When Pd₆Co (space group C2/m) (keeping the Pd₆Pt lattice) is calculated with DFT-PBEsol, the density of electronic states g(E) within roughly 0.2 eV on either side of the Fermi level is 1.402 states/eV per atom, the spin polarization near EF is -54.38 % and the highest spin magnetic moment among all atomic sites is 2.220 μ_B.

When Hf₂MoIn (space group P4/mmm) is calculated with WC, the density of electronic states g(E) within roughly 0.2 eV on either side of the Fermi level is 0.562 states/eV per atom and the average Fermi velocity is 4.209 10⁵ m/s.

When FeIr₂Co (space group Pmmn) ((001) in-plane biaxial strain of +1%) is calculated with MS-B86bl, the density of electronic states g(E) within roughly 0.2 eV on either side of the Fermi level is 0.928 states/eV per atom, the spin polarization near EF is 42.71 % and the highest spin magnetic moment among all atomic sites is 2.455 μ_B.

We ran DFT-PBEsol on gamma′-TiCo₃ (ε = +2.4% along [111], all other strain components zero) (remark: doubtful) and found that its density of electronic states g(E) within roughly 0.2 eV on either side of the Fermi level is 1.118 states/eV per atom, its spin polarization near EF is -77.75 % and its uniaxial normal stress (compression negative) is 8.896 GPa.

We ran mBEEF on DyCuOSe (space group P4/nmm) (-2.25% biaxial strain in the (100) plane) and found that its density of electronic states g(E) within roughly 0.2 eV on either side of the Fermi level is 0.654 states/eV per atom, its spin polarization near EF is -86.29 % and its highest spin magnetic moment among all atomic sites is 4.582 μ_B.

When ZrCo₇ (space group P-6m2) (keeping the TiCo₇ lattice) is calculated with DFT-PBEsol, the density of electronic states g(E) within roughly 0.2 eV on either side of the Fermi level is 1.181 states/eV per atom, the spin polarization near EF is -38.98 %, the G_Hill is 93.60 GPa, the Young's modulus (Voigt–Reuss–Hill average) is 251.8 GPa, the elastic stiffness c11 is 390.7 GPa and the elastic stiffness c12 is 246.3 GPa.

We ran optB88-vdW on RuO2 (space group P42/mnm) (-3% biaxial strain in the (001) plane) and found that its density of electronic states g(E) within roughly 0.2 eV on either side of the Fermi level is 0.557 states/eV per atom, its strain energy Es is 26.23 meV atom⁻¹ and its ⟨σ∥⟩ (tension positive) is -13.76 GPa.

We ran BEEF-vdW on Co₂NiCu₄ (space group P1) and found that its density of electronic states g(E) within roughly 0.2 eV on either side of the Fermi level is 0.886 states/eV per atom, its spin polarization near EF is -62.86 % and its highest spin magnetic moment among all atomic sites is 1.612 μ_B.